(100) tetragonal PdTa2 surface [P4/nmm], 8.2 Å thick film / r2SCAN / work function φ: 3.9 eV
monoclinic SnSSe [C2/c], 2D sheet, 2 ML / r²SCAN+D3(BJ) (remark: doubtful) / CBM effective mass: 0.35 m_0